[DFT-PBEsol] ScTi2N2 (Immm), (100) surface, 9.3 Å film: WF = 3.1 eV